Computed values

## cubic TiS2 (Fd-3m), -2.4% uniaxial strain along [001]
PBEsol+U results
energy relative to the unstrained structure: 2.062 meV per atom
uniaxial normal stress (compression negative): -1.365 GPa

## AuCl3 (P21/c, monoclinic), (001) biaxial strain, ε = +2.25%
PET-MAD-S 1.6+D3(BJ) (machine-learned potential) results
energy relative to the unstrained structure: 1.201 meV per atom
average in-plane stress (σxx + σyy)/2 (tensile > 0): 0.297 GPa

## Cu3CS4 (I-42m), -0.5% uniaxial strain along [001]
DFT (r2SCAN) results
energy relative to the unstrained structure: 0.075 meV per atom
uniaxial normal stress (compression negative): -0.380 GPa

## L12 Al3Ti (Pm-3m, cubic), (001) biaxial strain, ε = -1.5%
MACE-MPA-0 (machine-learned potential) results
energy relative to the unstrained structure: 4.260 meV per atom
average in-plane stress (σxx + σyy)/2 (tensile > 0): -3.027 GPa

## ordered Cd0.5Zn0.5Te (Pna21, orthorhombic), -2.4% [001] uniaxial strain
bond-order (force field) results
energy relative to the unstrained structure: 3.771 meV per atom
uniaxial normal stress (compression negative): -1.638 GPa

## MgTi2O4 (Fd-3m), -1.2% uniaxial strain along [111]
PET-OMAD-S (machine-learned potential) results
energy relative to the unstrained structure: 0.599 meV per atom
uniaxial normal stress (compression negative): -1.361 GPa

## MoTi4HfSi4 (P4/m, tetragonal), +1.2% [110] uniaxial strain
MACE-MPA-0 (machine-learned potential) results
energy relative to the unstrained structure: 1.582 meV per atom
uniaxial normal stress (compression negative): 2.738 GPa

## Au2InBi2 (P21/m), +0.8% biaxial strain in the (100) plane
DFT (PBEsol) results
energy relative to the unstrained structure: 0.889 meV per atom
average in-plane stress (σxx + σyy)/2 (tensile > 0): 0.719 GPa

## L12 Pd3Sn (Pm-3m), -3% biaxial strain in the (001) plane
LAK results
energy relative to the unstrained structure: 18.09 meV per atom
average in-plane stress (σxx + σyy)/2 (tensile > 0): -5.997 GPa

## W2C (P-31m, trigonal), +0.8% [0001] uniaxial strain
PET-OMat-S (machine-learned potential) results
energy relative to the unstrained structure: 0.715 meV per atom
uniaxial normal stress (compression negative): 2.203 GPa

## AuNiSn (P-62m), +1.6% biaxial strain in the (11-20) plane
DFT (PBEsol) results
remark: doubtful
energy relative to the unstrained structure: 1.216 meV per atom

## Sn3Ag3Cu4 (P3m1, trigonal), (0001) biaxial strain, ε = -4.5%
SevenNet-l3i5 (machine-learned potential) results
energy relative to the unstrained structure: 24.09 meV per atom
average in-plane stress (σxx + σyy)/2 (tensile > 0): -4.394 GPa